Formula; Space group; Method; Result
LaZrTi; P4/nmm; DFT (r2SCAN); "Im ε_inter at ħω = 0.5 eV 124; Im ε_inter at ħω = 0.75 eV 84; Im ε_inter at ħω = 1 eV 64; Im ε_inter at ħω = 1.25 eV 45; Im ε_inter at ħω = 1.5 eV 35; Im ε_inter at ħω = 2 eV 25"
ScRuIrSn; F-43m; DFT (r2SCAN); "Im ε_inter at ħω = 3 eV 15; Im ε_inter at ħω = 5 eV 13"
V5Ru6Pt; Immm; DFT (r2SCAN); "Im ε_inter at ħω = 3 eV 36; Im ε_inter at ħω = 5 eV 9.7"
SrAgSi2; Cmcm; DFT (r2SCAN); "Im ε_inter at ħω = 0.5 eV 34; Im ε_inter at ħω = 0.75 eV 39; Im ε_inter at ħω = 1 eV 19; Im ε_inter at ħω = 1.25 eV 17; Im ε_inter at ħω = 1.5 eV 13; Im ε_inter at ħω = 2 eV 13"
Al5 Pd1 Rh1 Sr1; Imm2, orthorhombic; DFT (r2SCAN); "Im ε_inter at ħω = 0.5 eV 62; Im ε_inter at ħω = 0.75 eV 47; Im ε_inter at ħω = 1 eV 43; Im ε_inter at ħω = 1.25 eV 31; Im ε_inter at ħω = 1.5 eV 19; Im ε_inter at ħω = 2 eV 11"
Nd3 Ni6 Si2; Im-3m, cubic; DFT (r2SCAN); "Im ε_inter at ħω = 0.5 eV 67; Im ε_inter at ħω = 0.75 eV 58; Im ε_inter at ħω = 1 eV 35; Im ε_inter at ħω = 1.25 eV 31; Im ε_inter at ħω = 1.5 eV 50; Im ε_inter at ħω = 2 eV 24"
Ti2Pd2In; P4/mbm; DFT (r2SCAN); "Im ε_inter at ħω = 3 eV 10; Im ε_inter at ħω = 5 eV 11"
Sr1 Y4 Zn5; P4/mmm, tetragonal; DFT (r2SCAN); "Im ε_inter at ħω = 3 eV 12; Im ε_inter at ħω = 5 eV 4.3"
Br6 Na1 V2; C2/m, monoclinic; r2SCAN+U+rVV10; "Im ε_inter at ħω = 0.5 eV 0.50; Im ε_inter at ħω = 0.75 eV 0.83; Im ε_inter at ħω = 1 eV 0.37; Im ε_inter at ħω = 1.25 eV 0.04; Im ε_inter at ħω = 1.5 eV 0.03; Im ε_inter at ħω = 2 eV 0.42"
ScZnAlGe2; P3m1; DFT (r2SCAN); "Im ε_inter at ħω = 3 eV 22; Im ε_inter at ħω = 5 eV 11"
Ag2 Ho1 In1; Fm-3m, cubic; DFT (r2SCAN); "Im ε_inter at ħω = 3 eV 11; Im ε_inter at ħω = 5 eV 7.0"
L12 CrPd3; Pm-3m; DFT (r2SCAN); "Im ε_inter at ħω = 0.5 eV 126; Im ε_inter at ħω = 0.75 eV 63; Im ε_inter at ħω = 1 eV 40; Im ε_inter at ħω = 1.25 eV 26; Im ε_inter at ħω = 1.5 eV 20; Im ε_inter at ħω = 2 eV 12"
Ca1 Ga1 Ni2; R-3m, rhombohedral; DFT (r2SCAN); "Im ε_inter at ħω = 3 eV 8.7; Im ε_inter at ħω = 5 eV 4.3"
Ir2 Pt1 Sc4; R-3m, rhombohedral; DFT (r2SCAN); "Im ε_inter at ħω = 0.5 eV 17; Im ε_inter at ħω = 0.75 eV 17; Im ε_inter at ħω = 1 eV 23; Im ε_inter at ħω = 1.25 eV 24; Im ε_inter at ħω = 1.5 eV 25; Im ε_inter at ħω = 2 eV 27"
Sr2MgAg3Ge4; P-4m2; DFT (r2SCAN); "Im ε_inter at ħω = 0.5 eV 93; Im ε_inter at ħω = 0.75 eV 38; Im ε_inter at ħω = 1 eV 30; Im ε_inter at ħω = 1.25 eV 16; Im ε_inter at ħω = 1.5 eV 11; Im ε_inter at ħω = 2 eV 4.7"
Fe3 Sn1; I4/mmm, tetragonal; DFT (r2SCAN); "Im ε_inter at ħω = 0.5 eV 32; Im ε_inter at ħω = 0.75 eV 24; Im ε_inter at ħω = 1 eV 16; Im ε_inter at ħω = 1.25 eV 22; Im ε_inter at ħω = 1.5 eV 17; Im ε_inter at ħω = 2 eV 12"
Y2TaPt3Si4; P-4m2; DFT (r2SCAN); "Im ε_inter at ħω = 3 eV 12; Im ε_inter at ħω = 5 eV 9.6"
As1 N1 Zr3; Cmcm, orthorhombic; DFT (r2SCAN); "Im ε_inter at ħω = 0.5 eV 50; Im ε_inter at ħω = 0.75 eV 45; Im ε_inter at ħω = 1 eV 40; Im ε_inter at ħω = 1.25 eV 30; Im ε_inter at ħω = 1.5 eV 26; Im ε_inter at ħω = 2 eV 20"
Ge2 La5 Pt1; Pbam, orthorhombic; DFT (r2SCAN); "Im ε_inter at ħω = 3 eV 11; Im ε_inter at ħω = 5 eV 9.1"
Mg1 Pd4 Pt2; C2/m, monoclinic; DFT (r2SCAN); "Im ε_inter at ħω = 3 eV 11; Im ε_inter at ħω = 5 eV 4.6"
Pd3 Sr3 Zn1; Cmcm, orthorhombic; DFT (r2SCAN); "Im ε_inter at ħω = 3 eV 6.1; Im ε_inter at ħω = 5 eV 3.3"
Au1 Ba3 Pt1; C2/m, monoclinic; DFT (r2SCAN); "Im ε_inter at ħω = 3 eV 6.9; Im ε_inter at ħω = 5 eV 4.9"
As1 Bi2 P1 Zr4; P-3m1, trigonal; DFT (r2SCAN); "Im ε_inter at ħω = 3 eV 18; Im ε_inter at ħω = 5 eV 8.8"
Ag5 Ca6 Sb1; Immm, orthorhombic; DFT (r2SCAN); "Im ε_inter at ħω = 0.5 eV 57; Im ε_inter at ħω = 0.75 eV 36; Im ε_inter at ħω = 1 eV 28; Im ε_inter at ħω = 1.25 eV 17; Im ε_inter at ħω = 1.5 eV 11; Im ε_inter at ħω = 2 eV 11"
Al1 Ga1 Ir4 Sc2; P4/mmm, tetragonal; DFT (r2SCAN); "Im ε_inter at ħω = 3 eV 9.4; Im ε_inter at ħω = 5 eV 17"
Al1 Ir4 Sc5; P4/mmm, tetragonal; DFT (r2SCAN); "Im ε_inter at ħω = 0.5 eV 55; Im ε_inter at ħω = 0.75 eV 49; Im ε_inter at ħω = 1 eV 49; Im ε_inter at ħω = 1.25 eV 35; Im ε_inter at ħω = 1.5 eV 31; Im ε_inter at ħω = 2 eV 16"
P1 Sc4 Se3; Cmmm, orthorhombic; DFT (r2SCAN); "Im ε_inter at ħω = 0.5 eV 21; Im ε_inter at ħω = 0.75 eV 15; Im ε_inter at ħω = 1 eV 21; Im ε_inter at ħω = 1.25 eV 10; Im ε_inter at ħω = 1.5 eV 6.0; Im ε_inter at ħω = 2 eV 3.6"
Cu1 Ge1 Se3; C2/m, monoclinic; r2SCAN+rVV10; "Im ε_inter at ħω = 0.5 eV 3.2; Im ε_inter at ħω = 0.75 eV 7.1; Im ε_inter at ħω = 1 eV 10; Im ε_inter at ħω = 1.25 eV 6.5; Im ε_inter at ħω = 1.5 eV 6.2; Im ε_inter at ħω = 2 eV 7.1"
La2 Pt6 Sn1; C2/m, monoclinic; DFT (r2SCAN); "Im ε_inter at ħω = 3 eV 13; Im ε_inter at ħω = 5 eV 8.8"
Mo7 W5; P2/m, monoclinic; DFT (r2SCAN); "Im ε_inter at ħω = 3 eV 24; Im ε_inter at ħω = 5 eV 27"
Ag1 Cu2 Mg1; Pmmn, orthorhombic; DFT (r2SCAN); "Im ε_inter at ħω = 3 eV 5.1; Im ε_inter at ħω = 5 eV 3.3"
As2 Ca2 Pd1; C2/m, monoclinic; DFT (r2SCAN); "Im ε_inter at ħω = 3 eV 12; Im ε_inter at ħω = 5 eV 7.6"